Calculated properties

[HSE06] NaFeHfTe4 (Cm) (remark: doubtful: it includes the strain energy of another functional's geometry): enthalpy of formation = -0.61 eV atom⁻¹
[SCAN+rVV10] MnGe₄S₅ (I4, no. 79), alternating spin-up and spin-down (101) planes (remark: doubtful: it includes the strain energy of another functional's geometry): E − E_FM (FM-initialized reference) = -8.25 meV per Mn atom
[r2SCAN] Ni4SiGe3 (Pm), -1.5% biaxial strain in the (010) plane: lattice parameter along the a axis = 5.209 Å, lattice parameter b = 3.458 Å, unit-cell parameter c = 5.677 Å, crystallographic density D_x = 7.808 g/cm³, average nearest-neighbor distance = 2.301 Å, distance from silicon to the closest atom in its first coordination shell = 2.251 Å
[MACE-MPA-0 (machine-learned potential)] IrPt₆Ag₃ (P3m1, no. 156): enthalpy of formation = 0.05 eV atom⁻¹
[HSE06] Pt₅PbGe (P4/mmm, no. 123): DOS near E_F (about ±0.2 eV) = 0.106 states/eV per atom, isotropic shear modulus μ (Hill approximation) = 67.18 GPa, polycrystalline Young's modulus (Hill) = 181.2 GPa, single-crystal elastic constant C11 = 276.1 GPa, single-crystal elastic constant C12 = 189.4 GPa, single-crystal elastic constant C13 = 147.8 GPa
[MACE-MPA-0 (machine-learned potential)] ScTi₃Co₈ (R3m, no. 160): single-crystal elastic constant C44 = 54.27 GPa, Poisson's ratio (Voigt–Reuss–Hill average) = 0.345, v_L (polycrystal) = 5.974 km/s, transverse elastic wave velocity in the polycrystal = 2.907 km/s, θ_D from elastic constants = 415.3 K
[PBEsol] Sn₂Si₄C₃Ge₃ (Pmm2, no. 25), -2% (010) biaxial strain: DOS near E_F (about ±0.4 eV) = 0.105 states/eV per atom, ΔE vs. the undeformed cell = 8.137 meV per atom, average in-plane normal stress (+ tensile, − compressive) = -3.534 GPa
[LDA] Hf₄Ir₂Co (R3̄m, no. 166) (remark: doubtful: it includes the strain energy of another functional's geometry): enthalpy of formation = -0.63 eV atom⁻¹
[r2SCAN+D3(BJ)] C18H12N2S2 (P-1), at 2 GPa: longest center-to-vertex distance in the S coordination polyhedron = 1.661 Å, relative change in volume ΔV/V_0 = -10.00 %
[PBEsol] TlSbF₄ (C2, no. 5): lowest optical phonon frequency at Γ (imaginary shown as negative) = 42.87 cm^-1, mean electronic dielectric constant ε_∞ = 3.052, n_∞ (orientational average) = 1.747
[r2SCAN] stannite Cu2CdSiTe4 (I-42m): V/N = 28.0 Å^3/atom
[HSE06] Mg₃Hg₂Se₅ (I4̄m2, no. 119): computed E_g = 1.44 eV
[PBEsol] NbPd₂Au (R3̄m, no. 166): single-crystal elastic constant C13 = 127.5 GPa, single-crystal elastic constant C33 = 320.7 GPa, single-crystal elastic constant C44 = 54.00 GPa, Poisson's ratio (Voigt–Reuss–Hill average) = 0.375, v_L (polycrystal) = 4.405 km/s, transverse elastic wave velocity in the polycrystal = 1.968 km/s
[PBEsol] Ta5Si3 (I4/mcm), on the lattice of Pu5Si3: average nearest-neighbor distance = 2.802 Å, mean first-shell distance ⟨R⟩ for the Ta site = 3.229 Å
[HSE06+D3(BJ)] MoNbS₄ (Pmmn, no. 59), same cell size and shape as MoReS₄: DOS near E_F (about ±0.4 eV) = 0.368 states/eV per atom
[r2SCAN+rVV10] Sr2TiNbO6 (I4/m) (remark: doubtful: it includes the strain energy of another functional's geometry): enthalpy of formation = -3.34 eV atom⁻¹